Calculated properties

Compound; Symmetry; Method; Result
VHCl4; C2/c; r²SCAN+U+rVV10; "in-plane hole effective mass m*h,∥ 2.5 m_0; hole DOS effective mass 4.5 m_0; valence band effective density of states Nv at 300 K 2.4e+20 cm^-3; energy offset ΔE to the next same-spin valence band 0.00 eV; absolute VBM↑–VBM↓ separation 0.98 eV"
HfTiRh; I4mm; DFT (r2SCAN); "optical reflectivity R at 450 nm 55 %; optical reflectivity R at 550 nm 63 %; optical reflectivity R at 633 nm 58 %; optical reflectivity R at 650 nm 58 %"
HfRb2As2S6; P-3; r²SCAN+rVV10; "number of 3p electrons per sulfur atom in filled states 4.7; VBM-referenced center of mass of the occupied S 3p partial DOS -1.98 eV"
CsPb2NpCl8; P-1; r²SCAN+U; "E_hull 81 meV atom⁻¹; volumetric mass density 4.29 g/cm³"